First-principles data

When α-lithium metaaluminate is calculated with GW (G0W0 from PBE), the calculated band gap is 9.27 eV. We ran DFT (PBEsol) on Mg2Ba [P63/mmc] and found that its calculated band gap is 0.00 eV.